Ti2PdAu (Fm-3m) was studied in PET-OMat-S (machine-learned potential), where its formation energy from the elements equals -0.40 eV atom⁻¹.